DFT results

crystal & system & theory & remark & result \\
\hline
InGaZnO$_4$ with an amorphous structure & Ga atom (neighbours O at 1.86, 1.89, 1.89, 1.98 and 2.18 Å; nearest metal Zn at 2.91 Å; 4.01 Å from the defect) at interstitial H (charge 0; as H on metal; nearest metals Zn at 1.7 Å, Ga at 2.4 Å, In at 2.7 Å, Zn at 2.8 Å and Ga at 2.9 Å) & LAK on r2SCAN geometries & a learned potential made the glass; the structure isn't a minimum in HSE06; this form is never the stable one in HSE06 & s-projected atomic spin population (PAW sphere) -0.002 electrons; p contribution to the atom's net spin in its projector augmented-wave (PAW) sphere 0.000 electrons; spin-up minus spin-down d occupation in the atom's PAW sphere 0.001 electrons \\
amorphous In-Zn oxide (In:Zn = 1:3) & O atom (neighbours Zn at 1.97 Å (which has 4 O), Zn at 1.99 Å (4 O), Zn at 2.00 Å (4 O), Zn at 2.06 Å (4 O); 2.39 Å from the defect) at interstitial H (charge 0; as H on metal; nearest metals Zn at 1.7 Å, Zn at 2.0 Å, Zn at 2.0 Å, Zn at 2.7 Å and Zn at 3.1 Å) & HSE06 on r2SCAN geometries & a learned potential made the glass; the structure isn't a minimum in HSE06; this form is never the stable one in HSE06 & s-projected atomic spin population (PAW sphere) 0.005 electrons; p contribution to the atom's net spin in its projector augmented-wave (PAW) sphere 0.075 electrons \\
amorphous multicomponent oxide with In, Ga and Zn cations in a mole ratio of 2:1:2 & In atom (neighbours O at 2.03, 2.13, 2.17 and 2.35 Å; nearest metal In at 3.00 Å; 2.27 Å from the defect) with the most spin in its sphere at an O vacancy (charge +1; the missing O was bonded to 2 In and 2 Zn; nearest metals In at 2.3 Å, In at 2.3 Å, Zn at 2.7 Å, Zn at 3.1 Å and In at 3.7 Å) & LAK on r2SCAN geometries & a learned potential made the glass; it may ionize in a larger cell; this form is never the stable one in HSE06 & s-projected atomic spin population (PAW sphere) 0.134 electrons; p contribution to the atom's net spin in its projector augmented-wave (PAW) sphere 0.070 electrons; spin-up minus spin-down d occupation in the atom's PAW sphere -0.006 electrons \\
amorphous In-Ga-Zn oxide (In:Ga:Zn = 1:3:2) & In atom (neighbours O at 2.05, 2.19, 2.20, 2.20, 2.29 and 2.31 Å; nearest metal Zn at 2.96 Å; 3.79 Å from the defect) at an O vacancy (charge +1; the missing O was bonded to 2 Ga and 2 Zn; nearest metals Zn at 1.6 Å, Ga at 1.8 Å, Ga at 2.3 Å, Zn at 2.4 Å and Ga at 3.4 Å) & LAK on r2SCAN geometries & a learned potential made the glass; this form is never the stable one in HSE06 & s-projected atomic spin population (PAW sphere) 0.001 electrons; p contribution to the atom's net spin in its projector augmented-wave (PAW) sphere 0.000 electrons; spin-up minus spin-down d occupation in the atom's PAW sphere 0.001 electrons \\
amorphous multicomponent oxide with In, Ga and Zn cations in a mole ratio of 4:1:1 & In atom (neighbours O at 2.15, 2.18, 2.19, 2.23, 2.23 and 2.32 Å; nearest metal Zn at 3.15 Å; 3.06 Å from the defect) at interstitial H (charge 0; as H on metal; nearest metals Zn at 2.0 Å, In at 2.2 Å, Zn at 2.6 Å, In at 2.8 Å and In at 3.1 Å) & LAK on r2SCAN geometries & a learned potential made the glass; the structure isn't a minimum in HSE06; this form is never the stable one in HSE06 & s-projected atomic spin population (PAW sphere) -0.001 electrons; p contribution to the atom's net spin in its projector augmented-wave (PAW) sphere -0.002 electrons; spin-up minus spin-down d occupation in the atom's PAW sphere 0.000 electrons \\
amorphous multicomponent oxide with In, Ga and Zn cations in a mole ratio of 1:2:1 & Zn atom (neighbours O at 1.84, 1.92 and 1.93 Å; nearest metal Ga at 3.06 Å; 2.03 Å from the defect) at an O vacancy (charge +1; the missing O was bonded to 1 In, 1 Ga and 1 Zn; nearest metals Ga at 1.9 Å, Zn at 2.0 Å, In at 2.9 Å, Ga at 3.1 Å and Ga at 3.2 Å) & LAK on r2SCAN geometries & a learned potential made the glass; this form is never the stable one in HSE06 & s-projected atomic spin population (PAW sphere) 0.007 electrons; p contribution to the atom's net spin in its projector augmented-wave (PAW) sphere 0.023 electrons; spin-up minus spin-down d occupation in the atom's PAW sphere 0.017 electrons \\
amorphous In-Ga-Zn oxide (In:Ga:Zn = 2:3:1) & Ga atom (neighbours O at 1.82, 1.84, 1.88 and 1.88 Å; nearest metal Zn at 3.01 Å; 2.92 Å from the defect) at interstitial H (charge 0; as H on metal; nearest metals Zn at 1.8 Å, Ga at 2.6 Å, Ga at 2.7 Å, Ga at 2.9 Å and Zn at 3.1 Å) & LAK on r2SCAN geometries & a learned potential made the glass; this form is never the stable one in HSE06 & s-projected atomic spin population (PAW sphere) -0.002 electrons; p contribution to the atom's net spin in its projector augmented-wave (PAW) sphere -0.003 electrons; spin-up minus spin-down d occupation in the atom's PAW sphere 0.000 electrons \\
amorphous In-Ga oxide (In:Ga = 1:5) & Ga atom (neighbours O at 1.84, 1.86, 1.87 and 1.88 Å; nearest metal Ga at 3.09 Å; 3.85 Å from the defect) at an O vacancy (charge +1; the missing O was bonded to 3 Ga; nearest metals Ga at 1.7 Å, Ga at 2.7 Å, Ga at 2.7 Å, Ga at 3.2 Å and Ga at 3.3 Å) & HSE06 on r2SCAN geometries & a learned potential made the glass; this form is never the stable one in HSE06 & s-projected atomic spin population (PAW sphere) 0.002 electrons; p contribution to the atom's net spin in its projector augmented-wave (PAW) sphere 0.001 electrons; spin-up minus spin-down d occupation in the atom's PAW sphere 0.000 electrons \\
Ga$_2$O$_3$ with an amorphous structure & O atom (neighbours Ga at 1.89 Å (which has 4 O), Ga at 1.89 Å (4 O), Ga at 1.90 Å (3 O); 2.52 Å from the defect) at an O vacancy holding one H (charge 0; as H on metal; the missing O was bonded to 3 Ga; nearest metals Ga at 1.7 Å, Ga at 1.9 Å, Ga at 2.5 Å, Ga at 3.3 Å and Ga at 3.3 Å) & LAK on r2SCAN geometries & a learned potential made the glass; this form is never the stable one in HSE06 & s-projected atomic spin population (PAW sphere) 0.007 electrons; p contribution to the atom's net spin in its projector augmented-wave (PAW) sphere 0.046 electrons \\
a-GaZnO (Ga:Zn = 1:2) & O atom (neighbours Ga at 1.87 Å (which has 4 O), Ga at 1.89 Å (4 O), Ga at 2.00 Å (4 O); 2.35 Å from the defect) at an O vacancy (charge +1; the missing O was bonded to 1 Ga and 2 Zn; nearest metals Ga at 1.7 Å, Zn at 1.9 Å, Zn at 2.3 Å, Ga at 3.0 Å and Ga at 3.5 Å) & HSE06 on r2SCAN geometries & a learned potential made the glass; this form is never the stable one in HSE06 & s-projected atomic spin population (PAW sphere) 0.010 electrons; p contribution to the atom's net spin in its projector augmented-wave (PAW) sphere 0.078 electrons \\
a-GaZnO (Ga:Zn = 1:1) & Zn atom (neighbours O at 1.94, 1.94, 1.98 and 2.15 Å; H at 1.87 Å; nearest metal Ga at 2.98 Å; 1.87 Å from the defect) at interstitial H (charge 0; as H on metal; nearest metals Zn at 1.8 Å, Zn at 1.9 Å, Zn at 3.0 Å, Ga at 3.2 Å and Zn at 3.3 Å) & DFT (r2SCAN) & a learned potential made the glass; the structure isn't a minimum in HSE06; this form is never the stable one in HSE06 & s-projected atomic spin population (PAW sphere) -0.010 electrons; p contribution to the atom's net spin in its projector augmented-wave (PAW) sphere -0.003 electrons; spin-up minus spin-down d occupation in the atom's PAW sphere 0.073 electrons \\
amorphous multicomponent oxide with In, Ga and Zn cations in a mole ratio of 1:1:4 & In atom (neighbours O at 2.06, 2.06, 2.07, 2.08 and 2.58 Å; nearest metal Zn at 3.00 Å; 3.68 Å from the defect) at an O vacancy holding two H (charge +1; as two H on metals; the missing O was bonded to 1 In and 3 Zn; nearest metals Zn at 1.8 Å, Zn at 1.9 Å, Zn at 2.1 Å, In at 2.6 Å and Ga at 3.2 Å) & LAK on r2SCAN geometries & a learned potential made the glass; this form is never the stable one in HSE06 & s-projected atomic spin population (PAW sphere) -0.001 electrons; p contribution to the atom's net spin in its projector augmented-wave (PAW) sphere 0.000 electrons; spin-up minus spin-down d occupation in the atom's PAW sphere 0.001 electrons \\